{"formula": "H2O precursor or reactant on an unpassivated β-Ga2O3(010) surface", "case": "coverage 0.73 per nm², intact", "xc": "r²SCAN+rVV10", "remark": "the surface is metastable, as it has a lower form", "shortest O_ads–Ga_surf bond distance [angstrom]": 1.94, "shortest O-H···O hydrogen bond length, from the adsorbate's H to the acceptor [angstrom]": 1.37, "largest Δr(O–H) upon adsorption [angstrom]": 0.140}